Calculated properties

Formula & Symmetry & Theory & Result \\
\hline
tetragonal Hf$_{2}$MnRh & P4/mmm, #123 & DFT (PBEsol) & stiffness matrix element C13 123.7 GPa; stiffness matrix element C33 335.9 GPa; stiffness matrix element C44 66.51 GPa; ν$_{VRH}$ 0.317; v$_{L}$ (polycrystal) 4.713 km s⁻¹; S-wave velocity of the polycrystalline material 2.439 km s⁻¹ \\
trigonal S$_{3}$Se$_{3}$TiZr$_{2}$ & P3m1, #156 & HSE06+D3(BJ) & stiffness matrix element C13 12.44 GPa; stiffness matrix element C33 60.65 GPa; stiffness matrix element C44 19.67 GPa; ν$_{VRH}$ 0.203 \\
tetragonal LiNaSe & P4/nmm, #129 & vdW-DF-cx & stiffness matrix element C13 18.27 GPa; stiffness matrix element C33 50.95 GPa; stiffness matrix element C44 20.46 GPa; ν$_{VRH}$ 0.217; v$_{L}$ (polycrystal) 4.427 km s⁻¹; S-wave velocity of the polycrystalline material 2.663 km s⁻¹ \\
hexagonal AlCOY & P6$_{3}$mc, #186 & HSE06 hybrid DFT & stiffness matrix element C13 104.2 GPa; stiffness matrix element C33 285.9 GPa; stiffness matrix element C44 116.0 GPa; ν$_{VRH}$ 0.227; v$_{L}$ (polycrystal) 8.325 km s⁻¹; S-wave velocity of the polycrystalline material 4.945 km s⁻¹ \\